crystal & space group & theory & volume [Å³ per atom] \\
\hline
Au$_{2}$Rh$_{3}$Ba$_{8}$ & C2/m & DFT-r2SCAN & 41 \\